Compound, Space group, Case, Functional, Remark, Result
a free-standing (101) film of 8 cation layers cut from polar orthorhombic (Pca21) ZrO2, -, "polar axis c, with 1 × (3 O replaced by 2 N) on each face per 37 Å² cell, faces named by its polarization as cut", r2SCAN on r2SCAN+rVV10 geometries, "not checked against measurements; the film left that phase as it relaxed, and what it became depends on the search", vacuum level at the polarization's positive face minus that at its negative face 0.01 eV
gaseous CHFCl2, -, name: dichlorofluoromethane, binary-encounter-Bethe (BEB) theory on G0W0 levels//ωB97X-D3(BJ), not checked against measurements, total electron-impact ionization cross section at 12 eV 0.00360 Å²; total electron-impact ionization cross section at 15 eV 0.885 Å²; total electron-impact ionization cross section at 20 eV 2.85 Å²; total electron-impact ionization cross section at 30 eV 5.94 Å²; total electron-impact ionization cross section at 50 eV 8.77 Å²; total electron-impact ionization cross section at 70 eV 9.51 Å²
interstitial H in amorphous In-Sn-Zn oxide (In:Sn:Zn = 1:1:1), -, "150-atom sample no. 1, Fermi level at the conduction band minimum, against ½H2", HSE, "a learned potential made the glass; the activation energy is too high, to judge by measurements on In-Ga-Zn oxides", lowest formation energy plus long-range migration barrier (charge +1) -0.04 eV
beta-Ga₂O₃, C2/m, "vacancy–In defect pair (V(O)–In(Ga)), charge +1, spin 1/2, on the Ga site with 4 O at a mean 1.84 Å and the O site with 3 Ga at a mean 1.91 Å, about Cs symmetry, nucleus: Ga with 5 O at 1.90 to 2.03 Å, 3.31 Å from the atom with the most spin, mean of 2 alike", DD-PBE0 on HSE06 geometries, this charge is never the stable one; the isotropic part lacks core polarization, isotropic ⁶⁹Ga hyperfine coupling a 45.9 MHz; axial ⁶⁹Ga hyperfine coupling b (A∥ = a + 2b) 7.96 MHz
Cu₃Al, Pmmn, "freestanding [001]-oriented nanowire, 0.49 nm in diameter,, with the a axis shorter than b, 7 atoms per repeat, as Al2Cu5", r²SCAN, "partly reconstructed from the ideal cut; magnetic here, unlike the bulk, perhaps spuriously; another spin state competes", density of states at the Fermi level 0.161 states/(eV atom)
"(0001) face of wurtzite-structure ZnO after hydroxylation, carrying 5.6 OH bridges per nm²", -, "surface Zn atom (bonded to 4 O; 1.3 Å below the adsorbate-free surface's top heavy atom; Zn-O 1.95 to 2.11 Å; one of 2 alike) beside the adsorbed product of the step O-H* + O-GaMe2* → (O)2GaMe* + CH4 (earlier: GaMe3 binds at O-H and loses Me as CH4), coverage 0.92 per nm²", HSE06 ΔSCF on r2SCAN+rVV10 geometries, "its lab check passed, but had no case like this; the slab has an unscreened polarization field; the slab's own field lowers the top's lines by roughly 0.2 eV against the substrate's; the product may have lower forms", core-level Zn 2p3/2 binding-energy shift (relative to the substrate's own line) 0.67 eV
Pt_W in a-W₃₆Si₁₄N₅₀, -, mean over sites, PBEsol on r2SCAN geometries, not checked against measurements; a learned potential made the glass; the glass settled further at some sites, substitution energy (against bulk Pt and bulk W) 0.31 eV
amorphous 2:1:2 indium-gallium-zinc oxide, -, "Zn atom (bonded to 4 O at 1.92 to 2.08 Å), defect-free, quenched sample 6", HSE06 on r2SCAN geometries, such values missed their lab check; a learned potential made the glass, quadrupole coupling C_Q of ⁶⁷Zn -19.4 MHz
InGaZnO₄, P2/m, "N interstitial, Ga and Zn ordered in rows, charge 0, spin 1/2, about Cs symmetry, nucleus: O with 1 N at 1.34 Å and 2 In at 2.15 Å, 1.34 Å from the atom with the most spin", DD-PBE0 on HSE06 geometries, -, isotropic ¹⁷O hyperfine coupling a -17.2 MHz; axial ¹⁷O hyperfine coupling b (A∥ = a + 2b) -34.6 MHz; net spin on the atom (in its Voronoi cell) 0.185 electrons
HfC, Fm3̄m, Fe interstitial migration, r²SCAN, -, Bader charge of Fe (at the transition state) 0.20 e; magnetic moment of Fe (at the transition state) 1.99 μB; relaxation volume (at the transition state) 18.4 Å³; shortest Fe-C distance (at the transition state) 1.83 Å; shortest Fe-Hf distance (at the transition state) 2.16 Å
Sc_Ru defect 2.1 Å beneath the Al/Ru-terminated (110) surface of RuAl, -, -, RPBE on rescaled rev-vdW-DF2 geometries, the same calculation in rev-vdW-DF2 missed its lab check on pure metals, "substitution energy (Sc taken from solid Sc, Ru returned to solid Ru) -0.42 eV; segregation energy (from the like site 4.2 Å deep, negative if this site is favored) -0.80 eV"
BN, F4̄3m, "recoil event initiated on the boron sublattice, bonded to 4 N, 184-atom cell at 0 K, kicked about 3° off [-1-1-1], 68° from pointing at a bonded neighbour, on a line that passes 0.2 Å from the N atom 4.7 Å ahead, one trajectory after a recoil of 61.6 eV", RPBE on r2SCAN geometries, not checked against measurements, energy stored in the relaxed damage 14.10 eV
OH-terminated α-cristobalite SiO₂(101) bearing 4.9 single Si–OH groups per square nanometer, -, "C atom (in C2CoNO3; bonded to O and Co; one of 2 alike) of the adsorbed product of the step Co(CO)3(NO) → Co(CO)2(NO)* + CO, coverage 0.61 per nm²", r2SCAN on r2SCAN+rVV10 geometries, the product may have lower forms, "Bader charge of C (ground state) 0.96 e; Bader charge of C (with the core hole, counting its charge) 0.47 e; adsorbate's gain of Bader electrons with the core hole (which overstates the charge transfer) 0.10; range of the initial-state C 1s shifts over the like atoms (highest less lowest) 0.10 eV"
oxygen interstitial near the heterointerface of an amorphous HfO₂ film on amorphous InGaZn₄O₇, -, "0.5 Å into the amorphous InGaZn4O7 from interface 1, bonded to 1 Ga + 1 In + 2 Zn at charge 0, bonded to 1 Ga + 1 In + 2 Zn at charge -2", HISS, one site in one model; a metastable level in HSE06; the glass itself may hold the carrier; includes a wider rearrangement of the stack; the defect moves or rebonds away from this site; the same calculation in HSE06 missed its lab check, transition level above valence band of amorphous InGaZn4O7 (0/-1) 2.89 eV
"hydroxylated m-HfO₂(1̄11) (2.3 terminal OH nm⁻², 2.3 bridging OH nm⁻²)", -, "reaction O-H* + SiI4 → O-SiI3* + HI (first ligand exchange), 1.31 nm² cell", rev-vdW-DF2//r2SCAN+rVV10, r2SCAN+rVV10 missed its lab check on barriers; a higher saddle may lie on the way; the reference surface relaxed to a lower form; the saddle may be that of another motion; the surface rearranged as it relaxed, "activation barrier (from an intermediate) 0.60 eV; transition-state energy (relative to the separated reactants) -1.01 eV; reverse barrier (from an intermediate) 1.05 eV; overall barrier (largest rise from any state to a later one, desorption included) 1.01 eV"
silicon (111) surface terminated with one OH group per outermost atom, -, "band of the symmetric Mo-O stretch of O bonded to Mo (one mode per cell) at the reacting site after the step O-H* + MoO2Cl2 → O-MoO2Cl* + HCl, 1.2 nm² cell", GGA-PBEsol, an idealized termination; the product may have lower forms, mean length of the stretching bonds 1.705 Å